{"formula": "complex of added hydrogen and a trivalent silicon center (back-bonded to three C) near the interface in SiO2-covered polar-face 4H-SiC", "case": "0.8 Å into the 4H-SiC from interface 1, the Si face, (0001), of 4H-SiC against SiO2", "xc": "HSE06 hybrid DFT", "remark": "one site in one model; a lower structure may be missing; this method missed its lab check", "ΔE_rxn of passivation by atom exchange with molecular H2 (< 0 if exothermic, mid-gap Fermi level in 4H-SiC) [eV]": -1.20}
{"formula": "near-interface Si2O≡Si• center with added H in SiO2/Si(001)", "case": "1.3 Å into the Si from interface 1", "xc": "HSE06 hybrid DFT", "remark": "one site in one model; a lower structure may be missing; this method missed its lab check", "passivation energy E_pass vs. molecular H2 (EF = Ev + Eg/2 of Si, exothermic if negative) [eV]": -1.36}
{"formula": "H-decorated O vacancy near the interface of amorphous SiO2 on amorphous InGaZnO4 (interface model 2)", "case": "0.5 Å into the amorphous InGaZnO4 from interface 2", "xc": "HISS", "remark": "one site in one model; the defect moves or rebonds away from this site; a lower structure may be missing; the passivant doesn't stay bonded at the defect; includes a wider rearrangement of the stack; not checked against measurements", "passivation energy with respect to molecular H2 for EF at midgap of amorphous InGaZnO4 (exothermic < 0) [eV]": -1.48}
{"formula": "substitutional W on an In site with added H near the amorphous HfO2/amorphous In3GaZn2O8 interface", "case": "3.0 Å into the amorphous In3GaZn2O8 from interface 1", "xc": "HSE06 hybrid DFT", "remark": "one site in one model; the passivant doesn't stay bonded at the defect; not checked against measurements", "passivation energy with respect to molecular H2 for EF at midgap of amorphous In3GaZn2O8 (exothermic < 0) [eV]": -1.43}
{"formula": "substitutional Si on an Zn site with added H near the amorphous HfO2/amorphous InGaZn4O7 interface", "case": "2.3 Å into the amorphous InGaZn4O7 from interface 1", "xc": "HISS", "remark": "one site in one model; not checked against measurements", "passivation energy with respect to molecular H2 for EF at midgap of amorphous InGaZn4O7 (exothermic < 0) [eV]": -1.44}
{"formula": "oxygen vacancy with 2 incorporated hydrogen atoms near the interface of amorphous Al2O3 on amorphous InGaZnO4", "case": "2.4 Å into the amorphous InGaZnO4 from interface 1", "xc": "HSE06 hybrid DFT", "remark": "one site in one model; a nearby site is lower; a lower state of another sort isn't counted; a lower structure may be missing; the passivant doesn't stay bonded at the defect; includes a wider rearrangement of the stack; not checked against measurements", "passivation energy with respect to molecular H2 for EF at midgap of amorphous InGaZnO4 (exothermic < 0) [eV]": -3.54}
{"formula": "O-deficient site (V_O) with added H close to the a-HfO2/a-In2O3 interface", "case": "0.6 Å into the amorphous In2O3 from interface 1", "xc": "HSE06 hybrid DFT", "remark": "one site in one model; a lower structure may be missing; the passivant doesn't stay bonded at the defect; includes a wider rearrangement of the stack; not checked against measurements", "passivation energy with respect to molecular H2 for EF at midgap of amorphous In2O3 (exothermic < 0) [eV]": -3.08}
{"formula": "N on O's site with added H near the interface of amorphous Al2O3 on bixbyite In2O3(001)", "case": "7.2 Å into the bixbyite In2O3 from interface 1", "xc": "HSE06 hybrid DFT", "remark": "one site in one model; not checked against measurements", "ΔE_pass (vs. molecular H2, EF at bixbyite In2O3 midgap, negative if exothermic) [eV]": -1.47}
{"formula": "substitutional Ti on an In site with added H near the amorphous Al2O3/amorphous In3GaZn2O8 interface", "case": "2.3 Å into the amorphous In3GaZn2O8 from interface 1", "xc": "r2SCAN meta-GGA", "remark": "one site in one model; not checked against measurements", "passivation energy with respect to molecular H2 for EF at midgap of amorphous In3GaZn2O8 (exothermic < 0) [eV]": -1.50}